harmonic transition-state theory on rev-vdW-DF2 predicts that the reaction Rh(EtCp)(cod)* + O* → Rh(cyclo[C(CHCH3)CHCHCHCH])(cod)* + OH* on Rh(211) precovered with 7.9 O per nm² (1.78 nm² cell, cod: 1,5-cyclooctadiene) (remark: this method missed its lab check on clean surfaces' barriers; the layer rearranges into a higher form than its reference, and a lower one may exist; may be too fast, as any rise to the separated fragments isn't counted) has a log10 of the forward rate constant in s⁻¹ (200 °C, per site at unit coverages) of -1.3, a log10 of the forward rate constant in s⁻¹ (300 °C, per site at unit coverages) of 1.0 and a log10 of the forward rate constant in s⁻¹ (400 °C, per site at unit coverages) of 2.6.